With optB88-vdW//rev-vdW-DF2, we obtain for cyclo[C(CH3)(SiH3)CHCHCHCH] adsorbed on Sc/Si-terminated ScSi(010) (axes c < a < b) (remark: the same calculation in rev-vdW-DF2 missed its lab check; the program warned about an electronic state) an adsorption energy ΔE_ads (exothermic negative) of -2.18 eV and a formation energy E_f with respect to gaseous CH4, SiH4 and H2 of 4.40 eV.
With HSE06-D3//r2SCAN+rVV10, we obtain for the enol form of acetylacetone adsorbed on the clean In0.5Ga0.5As(110) surface (undissociated, 0.69 molecules/nm²) (remark: the same calculation in r2SCAN+rVV10 missed its lab check; the alloy is an ordered stand-in) an adsorbate binding energy Eb (more negative = stronger binding) of -1.13 eV.
Calculations on OH on bare low-quartz SiO2(0001) with siloxane bridges (undissociated, 0.70 molecules/nm²) with ωB97M-V//r2SCAN+rVV10 (remark: not checked against measurements; a bond of the surface opens) yield an adsorbate binding energy Eb (more negative = stronger binding) of -0.90 eV.
With RPBE-D3//r2SCAN+rVV10, we obtain for SiMe3(OEt) adsorbed on Si(100)-(2×1), with one OH and one H on each dimer, and every OH on the same side of the row (undissociated, 0.85 molecules/nm²) (remark: not checked against measurements) an adsorbate binding energy Eb (more negative = stronger binding) of -0.68 eV.
Calculations on XeF2 adsorbed on Si0.5Ge0.5(100)-(2×1), with one Cl on each dimer atom (coverage 0.82 per nm², intact) with rev-vdW-DF2//r2SCAN+rVV10 (remark: not checked against measurements; one random arrangement of the alloy; at best metastable, as a reacted form is lower in r2SCAN+rVV10) yield an adsorbate binding energy Eb (more negative = stronger binding) of -0.33 eV.
Calculations on Al(CH3)2Cl/NiO(100) (clean surface) (undissociated, 0.73 molecules/nm²) with rev-vdW-DF2//r2SCAN+rVV10 (remark: not checked against measurements; no Hubbard U; counts from the monomer, though the vapour can be largely dimers) yield an adsorbate binding energy Eb (more negative = stronger binding) of -2.21 eV.
Calculations on MeCHO adsorbed on β-Si3N4(0001) with 6.0 NH2 and 6.0 NH per nm² (coverage 0.67 per nm², intact) with ωB97M-V//r2SCAN+rVV10 (remark: not checked against measurements; at best metastable, as a reacted form is lower in r2SCAN+rVV10) yield an adsorbate binding energy Eb (more negative = stronger binding) of -0.43 eV.
With rev-vdW-DF2//r2SCAN+rVV10, we obtain for WOCl4 on the bare (101) surface of anatase TiO2 (undissociated, 0.86 molecules/nm²) (remark: not checked against measurements; partly dissociated, with a bond stretched by over 18%; at best metastable, as a reacted form is lower in r2SCAN+rVV10) an adsorbate binding energy Eb (more negative = stronger binding) of -1.39 eV.